Computed values

* Au5 Mg1 Y4 (P4/mmm): r²SCAN ΔEf -0.85 eV atom⁻¹